- fluorinated monoclinic HfO2(-111) at a coverage of 18.3 F nm⁻², one impact of a neutral 50 eV Kr atom, θi = 0°, b = 1.14 Å from F at +1.0 Å and 1.30 Å from Hf at −0.5 Å relative to the top, T_slab = 0 K: r2SCAN molecular dynamics (remark: not checked against measurements; one trajectory, not a mean) exit energy of the reflected Kr 3.49 eV, energy ratio E1/E0 of the scattered Kr projectile 7.0 %, exit angle of the scattered Kr from the surface normal 12 deg, change in flight direction of the Kr projectile on reflection 168 deg
- half-monolayer O on Mo(110), (2×1) structure with O in threefold-coordinated hollow sites, one impact of a neutral 25 eV Kr atom, incident along the normal, on a line that passes 0.97 Å from Mo 0.1 Å below the top and 1.70 Å from Mo at the top, slab at 0 K: PBEsol molecular dynamics (remark: not checked against measurements; one trajectory, not a mean) exit energy of the reflected Kr 2.34 eV, energy ratio E1/E0 of the scattered Kr projectile 9.4 %